First-principles data

GeTe2 (germanium ditelluride) (I-42d, #122) / strained cells' stresses (r²SCAN+rVV10) / longitudinal elastic stiffness given to AMSET 29 GPa
BiSb3S6 (P21/m, #11) / strained cells' stresses (r²SCAN+rVV10) / longitudinal elastic stiffness given to AMSET 57 GPa